Computed values

According to r2SCAN, the (110) surface of TiCo2Mn [Fm-3m] (8.0 Å film) (remark: doubtful) has a workfunction of 4.52 eV.
According to LDA, ZrCoH3(100) [Cmcm, #63] (5.3 Å film) (remark: doubtful) has a workfunction of 3.79 eV.